Computed values

Crystal	Space group	System	Theory	Remark	Result
aluminium niobate (AlNbO4)	F-43m	F dopant on an O site, sublattice concentration 1/16	hybrid DFT (HSE06)	-	calculated maximum bandgap in the neighbourhood of the Fermi energy 4.839 eV; calculated HOMO-LUMO gap 1.032 eV; total spin moment m_s of the cell 1 Bohr magnetons
scandium(III) telluride (Sc2Te3)	P21/m	(010) slab, 6.1-Å-thick slab	SevenNet-l3i5 (machine-learned potential)	-	surface energy γ 0.57 J/m^2
Zn2La3Sr	P4/mmm	-	PET-OMat-S (machine-learned potential)	-	lowest ω_opt(Γ) (< 0 if imaginary) 47.89 1/cm
TlLu3C	Pm-3m	La dopant on a Lu site, sublattice concentration 1/24	SG4	doubtful: it includes the strain energy of another functional's geometry	substitution energy E_sub 0.97 eV
AlNi2V	P4/mmm	(110) slab, 7.5-Å-thick slab	DFT (r2SCAN)	doubtful: the cells may be in different spin or electronic states, so their differences needn't come from the stated change	WF 4.67 eV
ScGa3Y2N6	C2	-	DFT-PBEsol	-	orientationally averaged effective hole mass (harmonic average) 0.422 mₑ
ordered WGe0.2Si1.8	I4mm	Ti dopant on a W site (site 3 of 5), with 20% titanium	DFT (r2SCAN)	-	a-axis length 3.216 Å; c-axis length 39.65 Å; mean dopant–neighbour distance over the 10 closest atoms 2.649 Å; change in average atomic volume 0.681 %
BaMgAu	P4/nmm	-	r2SCAN+SOC	-	DOS near E_F (about ±0.2 eV) 0.712 states/eV per atom
Bi2Pb2KCs	Cm	As dopant on a Bi site, sublattice concentration 1/12	DFT-PBEsol	doubtful: this method may have relaxed the cell to another structure than the given one	DOS near E_F (about ±0.4 eV) 0.294 states/eV per atom
RbGeF2Cl	P21/m	(010) surface, 18.0 Å film	HISS	-	CBM depth below vacuum 1.87 eV
AuCsSe2S	C2/c	(001) slab, 3.5-Å-thick slab	MS0	doubtful: it includes the strain energy of another functional's geometry	surface energy γ 0.10 J/m^2
Nb3S4	P63/m	Rh dopant on a Nb site, sublattice concentration 1/12	WC	-	DOS near E_F (about ±0.4 eV) 0.437 states/eV per atom
BaPbCl4	P4/mmm	(101) surface, 12.2 Å film	v2-sregTM	-	ionization potential 7.12 eV
SnInAg14	P4/mmm	neutral Ag vacancy (site 1 of 5), cell size N_atoms = 32	DFT (r2SCAN)	-	avg. 1NN radial relaxation around the defect (+ outward, − inward) -0.047 Å; max. displacement of host atoms 0.082 Å
Al3Fe5	Cmmm	-	PET-OMat-S (machine-learned potential)	-	cell volume per atom 11.6 A^3/atom
AlGaTi	I41/amd	neutral Ti-on-Ga antisite, cell size N_atoms = 24	DFT (r2SCAN)	-	avg. 1NN radial relaxation around the defect (+ outward, − inward) 0.001 Å; max. displacement of host atoms 0.094 Å
Cd5HgSe4Te2	P3m1	neutral Te vacancy (next to 4 Cd), 36-atom cell, from the pure elements	hybrid DFT (HSE06)	doubtful: it includes the strain energy of another functional's geometry	defect formation energy 2.63 eV
CrNaCs2F6	Fm-3m	(110) slab, 6.1-Å-thick slab	r2SCAN+rVV10	-	CBM depth below vacuum 1.77 eV
SrPdTe	P-6m2	(11-20) surface, 4.6 Å film	r2SCAN+SOC	-	CBM depth below vacuum 2.66 eV
NbCoTe2	P3m1	sheet, 2 layers	rVV10	-	cleaving energy 0.54 J/m^2
BiSnPt2	P-6m2	(11-20) slab, 10.6-Å-thick slab	HSE12s	doubtful: it includes the strain energy of another functional's geometry	surface energy γ 0.86 J/m^2
Ga4B2As5Sb	P3m1	neutral As vacancy (site 1 of 5), 36-atom supercell, referenced to the pure elements	MACE-MPA-0 (machine-learned potential)	-	defect formation energy 1.90 eV
Ta2Nb3VN6	P-6m2	W substituting for Nb (site 2 of 2), 1 in 12	DFT (r2SCAN)	-	substitution energy E_sub 2.11 eV
Co2HfBSi	I4mm	-	TM	-	DOS near E_F (about ±0.4 eV) 0.467 states/eV per atom
ordered GeSe0.5Te0.5	R3m	-	rev-vdW-DF2	-	cell volume per atom 26.8 A^3/atom
GaMn	R-3m	Cu dopant on a Mn site (site 1 of 3), sublattice concentration 1/13	DFT-PBEsol	-	substitution energy E_sub 0.60 eV
half-Heusler BiPdYb	-	(110) slab, 7.0-Å-thick slab	DFT (r2SCAN)	doubtful	DOS near E_F (about ±0.2 eV) 4.846 states/eV per atom
CaPtPdGa2	P4/nmm	(100) surface, 6.1 Å film	HISS	doubtful	DOS near E_F (about ±0.2 eV) 0.288 states/eV per atom
Sb2STe2	P2/m	-	r2SCAN+D3(BJ)	-	bulk elastic modulus 29 GPa
Ga2Rh2Sr	P4/nmm	(100) slab, 6.5-Å-thick slab	hybrid DFT (HSE06)	-	DOS near E_F (about ±0.2 eV) 0.357 states/eV per atom
Hg2CdSTe2	Imm2	(100) slab, 4.5-Å-thick slab	hybrid DFT (HSE06)	-	CBM depth below vacuum 3.85 eV
NbTaSc2O8	C2	neutral Sc vacancy (site 1 of 2), 24-atom supercell, referenced to the pure elements	DFT (LDA)	doubtful: it includes the strain energy of another functional's geometry	defect formation energy 15.21 eV